| crystal | symmetry | case | method | calculated band-gap energy [eV] |
|---|---|---|---|---|
| HfTaSe2Te2 | Pm | ultrathin sheet, 1 layer | rev-vdW-DF2 | 0.00 |